First-principles data

MACE-MPA-0 (machine-learned potential) run on ZrNb₂N₃ [Immm] finished: volume = 11.5 Å3/atom
PBEsol run on BaFCl [P4/nmm], +0.75% biaxial strain in the (001) plane finished: computed minimum direct band gap = 5.261 eV
r2SCAN run on LiAuF₆ [R-3], +1.6% biaxial strain in the (0001) plane (remark: without LO-TO splitting) finished: maximum zone-center phonon frequency (no LO-TO splitting) = 624 cm-1
PBE+D3(BJ) run on ZrCl₄ [P2/c], -2.4% uniaxial strain along [100] finished: first-shell Zr bond distance (max.) = 2.681 Å, average Poisson strain = 0.859 %